Simulation summary

r2SCAN meta-GGA run on cubic TaRu2Zn in Fm-3m finished: K_0 = 247 GPa
r2SCAN meta-GGA run on tetragonal Sc4CN3 in P4/mmm finished: K_0 = 196 GPa